{"formula": "anatase TiO2", "sg": "I41/amd", "case": "Ni on Ti's site, charge +1, spin 1/2, about Cs symmetry, nucleus: Ti with 6 O at 1.93 to 1.98 Å, 5.55 Å from the atom with the most spin", "xc": "PBEsol on HSE06 geometries", "remark": "hardly checked against measurements for such a metal; a lower, rearranged state exists", "⁴⁷Ti Fermi contact term a_iso [MHz]": 0.48, "⁴⁷Ti anisotropic hyperfine coupling b (A∥ = a + 2b) [MHz]": 0.10}